Calculated properties

## K2LiAs [R3m]
PBEsol results
remark: doubtful: the gap is so narrow that the bands may be inverted
conduction-band effective mass: 0.09 m₀

## Br4 In1 Rb2 Tl1 [P2/m, no. 10]
MACE-MPA-0 (machine-learned potential) results
ΔEf: -1.39 eV atom⁻¹

## Al1 Na1 Se2 [P-3m1, no. 164]
BEEF-vdW results
C13: 18.92 GPa
C33: 93.69 GPa
C44: 23.65 GPa
VRH Poisson's ratio: 0.249
longitudinal sound speed in the polycrystalline material: 4.724 km/s
aggregate shear-wave velocity VS: 2.733 km/s

## Al6 Au1 Ba2 Cu1 [R-3m, no. 166]
HISS results
V/N: 23.4 Å³ per atom

## Al1 As1 In1 P1 [Cc, no. 9]
TM results
V/N: 23.8 Å³ per atom

## AgAlTe2 [Pmn21]
r²SCAN results
unit-cell parameter a: 4.428 Å
b: 8.918 Å
unit cell dimension c: 6.291 Å
theoretical density: 5.214 g/cm^3
average nearest-neighbour interatomic distance: 2.615 Å
mean separation ⟨d⟩ between tellurium and its 4 closest neighbors: 2.725 Å

## Ga2 In2 S5 Se1 [C2, no. 5], -3% uniaxial strain parallel to [100]
r²SCAN results
lowest optical-branch frequency at the BZ center (negative for an imaginary mode): 56.49 cm^-1

## Hg1 Mg2 Se8 Zn5 [P3m1, no. 156], +1.5% uniaxial strain parallel to [11-20]
HSE06 results
avg. transverse strain εT: -0.456 %